Calculated properties

Calculations on amorphous gallium zinc oxide (Ga:Zn = 5:1 in atomic ratio) with interstitial oxygen (site hosting a peroxide (O₂²⁻) unit at defect charge 0, one O lying 1.92 and 2.02 Å from two Ga atoms, the other 1.99 Å from Zn and 2.05 Å from Ga) with HISS (remark: a learned potential made the glass; not checked against measurements, and a related check on crystals missed; one site in one model) yield a transition level below conduction band (0/-2) of 2.46 eV and a transition level above valence band (0/-2) of 1.98 eV. With HSE06 (relaxed in HSE06), we obtain for the N_O defect in a-In-Zn-O (In/Zn = 1/2) (where the removed O had bonds to Zn (1.94 and 2.32 Å) and In (2.17 and 2.17 Å)) (remark: a learned potential made the glass; not checked against measurements, and a related check on crystals missed; the RPA puts such levels lower in energy; one site in one model; includes a lasting rearrangement of the glass) a transition level below conduction band (+1/-1) of 0.68 eV. With HISS, we obtain for interstitial O in amorphous InGaZnO4 (cooled at 270 K/ps) (at a site where it rests at charge 0 as a peroxide ion, with O bonded to Zn at 2.01 Å, Zn at 2.05 Å, In at 2.34 Å, and O bonded to Zn at 2.06 Å, Ga at 2.14 Å) (remark: a learned potential made the glass; not checked against measurements, and a related check on crystals missed; a single hole may be bound too weakly; one site in one model; includes a lasting rearrangement of the glass; a lower form of another sort isn't counted) a transition level below conduction band (0/-1) of 1.05 eV and a transition level above valence band (0/-1) of 2.28 eV. With HISS, we obtain for amorphous indium tungsten oxide (In:W = 14:1 in atomic ratio) with interstitial hydrogen (156-atom model no. 5) (remark: a learned potential made the glass; not checked against measurements) a transition level below conduction band (+1/-1, between each charge's most stable site, counting only the hydride at -1) of -0.88 eV and a transition level below conduction band (+1/-1, between each charge's most stable site) of -0.44 eV. Calculations on amorphous indium niobium oxide (In:Nb = 5:1 in atomic ratio) with interstitial hydrogen (mean of the values at the individual sites) with HSE06 (relaxed in HSE06) (remark: a learned potential made the glass; not checked against measurements; the RPA puts such levels lower in energy; single trapped electrons weren't searched, and may be lower in hybrids) yield a transition level below conduction band (+1/-1, counting only the hydride at -1) of -0.77 eV. Calculations on P incorporated on the Nb sublattice (PNb) in B-niobium pentoxide (space group C2/c, No. 15) with HSE06 (remark: a charge may not be stable; the host's gap is unsure) yield a transition level below conduction band (0/-2) of 0.20 eV. Calculations on the N_O defect in a-In-Zn-O (In/Zn = 1/5) (at an O site with original Zn–O bonds of 2.08 and 2.08 Å and In–O bonds of 2.20 and 2.31 Å) with HSE06 (remark: a learned potential made the glass; not checked against measurements, and a related check on crystals missed; the RPA puts such levels lower in energy; one site in one model; includes a lasting rearrangement of the glass) yield a transition level below conduction band (+1/-1) of 0.61 eV. Calculations on hydrogen interstitial (H_i) in a-In-Sn-Zn-O with In:Sn:Zn = 4:1:1 (150-atom model no. 1) with r²SCAN (remark: a learned potential made the glass; not checked against measurements; the RPA puts such levels lower in energy; the trap may ionise in a larger cell) yield a transition level below conduction band (+1/-1, between each charge's most stable site) of -0.99 eV.